We ran r2SCAN on In1 Pd2 Sr2(001) surface in C2/c (top layer a half-occupied layer of In, then Sr) and found that its scalar surface stress ½ Tr f (positive if tensile) is 1.0 N/m.

We ran r2SCAN on a neutral missing Ru atom (VRu) in Mo1 Ru3 in P-6m2 (1b lattice site, (x, y, z) = (0, 0, 0.5), Ru-rich chemical potential limit) and found that its unrelaxed E_form is 2.81 eV and its ΔM_tot is 0.0 μB.

When Ti replacing Al (TiAl) in ordered Ga0.5Al0.5F3 in R-3 is calculated with r2SCAN with HSE06 band edges, the number of unpaired electrons in the +1 charge state is 0.00, the number of unpaired electrons in the 0 charge state is 1 and the number of unpaired electrons in the -1 charge state is 2.

When a Hg antisite on the Cd site (HgCd) in ordered Hg0.25Cd0.75Se in Pmn21 (2a site (0, 0.83, 0.5), most favorable growth conditions for the defect) is calculated with r2SCAN+rVV10 with HSE06 band edges, the defect formation energy at the valence band maximum (q = +2) is 0.89 eV and the defect formation energy at the valence band maximum (q = 0) is 0.07 eV.